First-principles data

LDA predicts that a neutral I interstitial (I(i)) in KICl2 (R-3m, #166) (28-atom cell) has a net spin magnetization integrated over the cell of 1 μB and a maximum atom-resolved spin moment of 0.536 μB. HSE06 predicts that a neutral Hg vacancy (V(Hg)) in MgCd2HgSe4 (Pmm2, #25) (32-atom cell) has a calculated maximum bandgap in the neighbourhood of the Fermi energy of 1.546 eV and a calculated electronic gap between occupied and empty levels of 0.000 eV. r²SCAN predicts that a neutral H interstitial in BaZnIn6 (P4/mmm) (32-atom cell) has an average DOS within approximately ±0.4 eV of the Fermi level of 0.276 states/eV per atom. TM gives Sb substituting for Si (next to 5 Si, 4 Ta and 1 W) in TaWSi4 (C2/m) (1 in 24) an average DOS within approximately ±0.4 eV of the Fermi level of 0.240 states/eV per atom.